| Crystal | Theory | Remark | Reaction threshold energy from thermochemistry at 0 K [eV] |
|---|---|---|---|
| dissociative electron attachment to gas-phase InOBr yielding InBr⁻ + O | r²SCAN-D4//ωB97X-D3(BJ) | not checked against measurements | 1.78 |